{"formula": "AlCl3 adsorbed on Al/Ru-terminated RuAl(110)", "xc": "rev-vdW-DF2", "ΔZPE_ads [eV]": 0.01, "net adsorbate charge (Bader partitioning of the electron density) [e]": -0.16, "ΔΦ_ads at an area of 1.01 nm² per adsorbate [eV]": 0.35, "ω_max of the adsorbate (harmonic) [cm-1]": 455}
{"formula": "chd adsorbed on Si/Ti-terminated Ti5Si3(0001)", "case": "chd: 1,3-cyclohexadiene", "xc": "rev-vdW-DF2", "remark": "the program warned about an electronic state", "ΔZPE_ads [eV]": 0.01, "net adsorbate charge (Bader partitioning of the electron density) [e]": -1.06, "ΔΦ_ads at an area of 1.44 nm² per adsorbate [eV]": -0.56, "ω_max of the adsorbate (harmonic) [cm-1]": 3104}
{"formula": "Zr(CH3O)(MeCp)2(CH3) adsorbed on Si-terminated ZrSi2(021) (axes c < a < b)", "xc": "rev-vdW-DF2", "ΔZPE_ads [eV]": 0.05, "net adsorbate charge (Bader partitioning of the electron density) [e]": -0.05, "ΔΦ_ads at an area of 1.53 nm² per adsorbate [eV]": -1.80, "ω_max of the adsorbate (harmonic) [cm-1]": 3149}